Calculated properties

Crystal; Space group; Functional; Volume [Å³ per atom]
Ti2Ta2NbVC6; Amm2; DFT (PBEsol); 10.3